Simulation summary

- (0001) face of β-Si3N4 bearing 6.0 NH2 and 6.0 NH per 100 Å², reaction N-H* + Ga(NMe2)3 → N-Ga(NMe2)2* + HNMe2 (first ligand exchange), calculated in a cell of 1.50 square nanometers: HSE06-D3(BJ)//r2SCAN+rVV10 calculated gap of the thin slab with its surface states (before the step) 4.14 eV, highest occupied level of the slab (before the step, relative to vacuum) -4.86 eV, lowest unoccupied level of the slab (before the step, relative to vacuum) -0.73 eV, calculated gap of the thin slab with its surface states (at the transition state) 4.16 eV, calculated gap of the thin slab with its surface states (after the step, with any gaseous product gone) 4.07 eV, highest occupied level of the slab (after the step, with any gaseous product gone, relative to vacuum) -4.90 eV
- a-SiO2 with 4.1 F atoms/nm², etch step (*O)2SiF2 + H2O(g) → (*O)SiF2(OH) + *OH (H2O breaking the Si-O back bond; once the site has reacted with 1 HF), at the silicon atom that originally has 1.56 and 1.57 Å Si-F bonds and 1.60 and 1.60 Å Si-O bonds, losing the 1.60 Å bond, 1.45 nm² per cell: HSE06-D3(BJ)//r2SCAN+rVV10 (remark: one edge is a state of the slab's back; one patch of a glass that a learned potential made; one site of one small amorphous model; the surface is metastable, as it has a lower form) calculated gap of the thin slab with its surface states (before the step) 7.67 eV, highest occupied level of the slab (before the step, relative to vacuum) -9.83 eV, lowest unoccupied level of the slab (before the step, relative to vacuum) -2.16 eV, calculated gap of the thin slab with its surface states (at the transition state) 7.65 eV, calculated gap of the thin slab with its surface states (with the products adsorbed) 7.55 eV
- H/Ge(100)-(2×1) with H-Ge-Ge-H dimers, etch step (*Ge)2(*GeH)Ge• + PF5(g) → (*Ge)2(*GeH)GeF + PF4(g) (the dangling bond taking F from PF5), computational cell spanning 1.28 nm² in the surface plane: HSE06-D3(BJ)//r2SCAN+rVV10 (remark: a state is metallic, and so sensitive to the k-mesh; its electronic state is in doubt; its k-points omit Γ, so the gap may be too wide; other bonds change too) calculated gap of the thin slab with its surface states (at the transition state) 0.00 eV
- bare Si0.5Ge0.5(100), with buckled dimers (p(2×2)), etch step (*GeI)(*Si)2SiI → (*Si)2SiI2 + *Ge (I moving from its neighbour; once the site has reacted with 1 I2), 1.22 nm² cell: HSE06-D3(BJ)//r2SCAN+rVV10 (remark: its k-points omit Γ, so the gap may be too wide; one random arrangement of the alloy) calculated gap of the thin slab with its surface states (before the step) 1.06 eV, highest occupied level of the slab (before the step, relative to vacuum) -5.72 eV, lowest unoccupied level of the slab (before the step, relative to vacuum) -4.66 eV